Calculated properties

* low-density amorphous structure of InGaZnO4 at 5.53 grams per cubic centimetre, O atom (bonded to 1 In, 2 Ga and 1 Zn; to 1 In and 2 Ga without the defect; 3.40 Å from the defect) at an O vacancy holding one H (charge +1; as H on metal; the missing O was bonded to 1 Ga and 2 Zn; nearest metals Zn at 2.1 Å, Ga at 2.2 Å, Zn at 2.5 Å, Zn at 3.3 Å and Ga at 3.8 Å): HSE06 on r²SCAN geometries (remark: such values missed their lab check; a learned potential made the glass; includes a lasting rearrangement of the glass) C_Q (e²qQ/h) of ¹⁷O -2.62 MHz
* gaseous Ru(allyl), name: (allyl)ruthenium: binary-encounter-Bethe (BEB) theory on Hartree-Fock orbitals with an ωB97M-V threshold (remark: not checked against measurements; Hartree-Fock's electronic state may differ from DFT's) peak total electron-impact ionisation cross-section 14.9 Å², E(σ_max) for electron-impact ionization 70 eV